| Formula | Case | Method | Remark | Migration barrier parallel to [001] [eV] | Diffusion activation energy (formation + migration) along [001] [eV] | Hopping barrier across [001] [eV] | Total diffusion barrier perpendicular to [001] (formation energy plus migration barrier) [eV] |
|---|---|---|---|---|---|---|---|
| adsorbed tungsten atom on the (110) facet of bcc tungsten | ideal truncation of the bulk crystal | RPBE | the same calculation in r2SCAN missed its lab check | 0.93 | 2.06 | 0.93 | 2.06 |